Calculated properties

Within HISS, an In dangling bond (backed by two P and one O) with Si in place of the In near the interface of Al2O3 on In-terminated InP(001) (0.4 Å into the InP from interface 1, the upper cation-terminated (001) face of InP against Al2O3) (remark: one site in one model; shallow levels aren't counted; the defect moves or rebonds away from this site) is found to have a stable charge with the Fermi level at the VBM of InP of 2 e and a stable charge with the Fermi level at the CBM of InP of 0.00 e.